{"formula": "orthorhombic B1 C1 Re2 Sc1", "sg": "Cmcm", "xc": "DFT-r2SCAN", "ΔE vs. competing phases [meV atom⁻¹]": 40, "density of states at the Fermi level [per eV per atom]": 0.31}
{"formula": "hexagonal Au1 Ba1 Si1", "sg": "P63/mmc", "case": "(10-12) facet", "xc": "DFT-PBE", "E_vac − E_F [eV]": 3.17}